Computed values

According to r²SCAN+rVV10, harmonic, K3NaBaSb2 (R3m, No. 160) (element: Ba) has a lowest zone-centre optical mode frequency calculated with r2SCAN (negative if imaginary) of 52 cm-1, a maximum Γ-point phonon frequency ω_max (r²SCAN, no non-analytic term correction) of 178 cm-1, a lowest phonon frequency at cell-doubling wave vectors from r2SCAN (negative values denote imaginary modes) of 14 cm-1, a phonon ω_min (r2SCAN, negative if imaginary, else 0) of 0 cm-1, a highest frequency in the r²SCAN phonon dispersion of 183 cm-1 and a ⟨ω_ph⟩ (r2SCAN) of 93 cm-1.

At the r²SCAN+rVV10, harmonic level, Na4CaSb2 (R-3m, No. 166) (element: Ca) shows a lowest zone-centre optical mode frequency calculated with r2SCAN (negative if imaginary) of 65 cm-1, a maximum Γ-point phonon frequency ω_max (r²SCAN, no non-analytic term correction) of 224 cm-1, a lowest phonon frequency at cell-doubling wave vectors from r2SCAN (negative values denote imaginary modes) of -23 cm-1, a phonon ω_min (r2SCAN, negative if imaginary, else 0) of -23 cm-1 and a highest frequency in the r²SCAN phonon dispersion of 240 cm-1.

According to r²SCAN, harmonic, AcPd3 (Pm-3m, No. 221) has a lowest zone-centre optical mode frequency calculated with r2SCAN (negative if imaginary) of 75 cm-1, a maximum Γ-point phonon frequency ω_max (r²SCAN, no non-analytic term correction) of 137 cm-1, a lowest phonon frequency at cell-doubling wave vectors from r2SCAN (negative values denote imaginary modes) of 54 cm-1, a phonon ω_min (r2SCAN, negative if imaginary, else 0) of 0 cm-1, a highest frequency in the r²SCAN phonon dispersion of 145 cm-1 and a ⟨ω_ph⟩ (r2SCAN) of 96 cm-1.

According to r²SCAN, harmonic, B2 YRh (Pm-3m) (at: M) has a lowest zone-centre optical mode frequency calculated with r2SCAN (negative if imaginary) of 144 cm-1, a maximum Γ-point phonon frequency ω_max (r²SCAN, no non-analytic term correction) of 144 cm-1, a lowest phonon frequency at cell-doubling wave vectors from r2SCAN (negative values denote imaginary modes) of 87 cm-1, a phonon ω_min (r2SCAN, negative if imaginary, else 0) of 0 cm-1, a highest frequency in the r²SCAN phonon dispersion of 214 cm-1 and a ⟨ω_ph⟩ (r2SCAN) of 128 cm-1.

According to r²SCAN, harmonic, CaCl2 (I41/amd, No. 141) has a lowest zone-centre optical mode frequency calculated with r2SCAN (negative if imaginary) of 54 cm-1, a maximum Γ-point phonon frequency ω_max (r²SCAN, no non-analytic term correction) of 254 cm-1, a lowest phonon frequency at cell-doubling wave vectors from r2SCAN (negative values denote imaginary modes) of 26 cm-1, a phonon ω_min (r2SCAN, negative if imaginary, else 0) of 0 cm-1, a highest frequency in the r²SCAN phonon dispersion of 322 cm-1 and a ⟨ω_ph⟩ (r2SCAN) of 155 cm-1.

At the r²SCAN, harmonic level, CsCuS (Cmcm, No. 63) (element: Cu) shows a lowest zone-centre optical mode frequency calculated with r2SCAN (negative if imaginary) of 32 cm-1, a maximum Γ-point phonon frequency ω_max (r²SCAN, no non-analytic term correction) of 422 cm-1, a lowest phonon frequency at cell-doubling wave vectors from r2SCAN (negative values denote imaginary modes) of 16 cm-1, a phonon ω_min (r2SCAN, negative if imaginary, else 0) of 0 cm-1, a highest frequency in the r²SCAN phonon dispersion of 433 cm-1 and a ⟨ω_ph⟩ (r2SCAN) of 137 cm-1.

At the r²SCAN, harmonic level, rocksalt NbC (at: L) shows a lowest zone-centre optical mode frequency calculated with r2SCAN (negative if imaginary) of 512 cm-1, a maximum Γ-point phonon frequency ω_max (r²SCAN, no non-analytic term correction) of 512 cm-1, a lowest phonon frequency at cell-doubling wave vectors from r2SCAN (negative values denote imaginary modes) of 87 cm-1, a phonon ω_min (r2SCAN, negative if imaginary, else 0) of 0 cm-1, a highest frequency in the r²SCAN phonon dispersion of 649 cm-1 and a ⟨ω_ph⟩ (r2SCAN) of 376 cm-1. As measured, it has a zone-centre TO phonon of 17 THz, or 567 cm⁻¹ (zone-centre optical mode, TO and LO not distinguished).

According to r²SCAN, harmonic, ScNiSi3 (Cmmm, No. 65) (element: Ni) has a lowest zone-centre optical mode frequency calculated with r2SCAN (negative if imaginary) of 102 cm-1, a maximum Γ-point phonon frequency ω_max (r²SCAN, no non-analytic term correction) of 494 cm-1, a lowest phonon frequency at cell-doubling wave vectors from r2SCAN (negative values denote imaginary modes) of 58 cm-1, a phonon ω_min (r2SCAN, negative if imaginary, else 0) of 0 cm-1, a highest frequency in the r²SCAN phonon dispersion of 494 cm-1 and a ⟨ω_ph⟩ (r2SCAN) of 269 cm-1.

At the r²SCAN, harmonic level, AuThN (P4/nmm, No. 129) shows a lowest zone-centre optical mode frequency calculated with r2SCAN (negative if imaginary) of 46 cm-1, a maximum Γ-point phonon frequency ω_max (r²SCAN, no non-analytic term correction) of 522 cm-1, a lowest phonon frequency at cell-doubling wave vectors from r2SCAN (negative values denote imaginary modes) of 26 cm-1, a phonon ω_min (r2SCAN, negative if imaginary, else 0) of 0 cm-1, a highest frequency in the r²SCAN phonon dispersion of 641 cm-1 and a ⟨ω_ph⟩ (r2SCAN) of 213 cm-1.

At the r²SCAN+rVV10, harmonic level, Li6Ba2Au (P4mm, No. 99) (element: Ba) shows a lowest zone-centre optical mode frequency calculated with r2SCAN (negative if imaginary) of 26 cm-1, a maximum Γ-point phonon frequency ω_max (r²SCAN, no non-analytic term correction) of 354 cm-1, a lowest phonon frequency at cell-doubling wave vectors from r2SCAN (negative values denote imaginary modes) of -59 cm-1 and a highest frequency in the r²SCAN phonon dispersion of 359 cm-1.

At the r²SCAN, harmonic level, LiCaHg2 (Fm-3m, No. 225) shows a lowest zone-centre optical mode frequency calculated with r2SCAN (negative if imaginary) of 53 cm-1, a maximum Γ-point phonon frequency ω_max (r²SCAN, no non-analytic term correction) of 233 cm-1, a lowest phonon frequency at cell-doubling wave vectors from r2SCAN (negative values denote imaginary modes) of -16 cm-1, a phonon ω_min (r2SCAN, negative if imaginary, else 0) of -16 cm-1 and a highest frequency in the r²SCAN phonon dispersion of 235 cm-1.

At the r²SCAN, harmonic level, LuPt (Pm-3m, No. 221) shows a lowest zone-centre optical mode frequency calculated with r2SCAN (negative if imaginary) of 102 cm-1, a maximum Γ-point phonon frequency ω_max (r²SCAN, no non-analytic term correction) of 102 cm-1, a lowest phonon frequency at cell-doubling wave vectors from r2SCAN (negative values denote imaginary modes) of 40 cm-1, a phonon ω_min (r2SCAN, negative if imaginary, else 0) of 0 cm-1, a highest frequency in the r²SCAN phonon dispersion of 151 cm-1 and a ⟨ω_ph⟩ (r2SCAN) of 83 cm-1.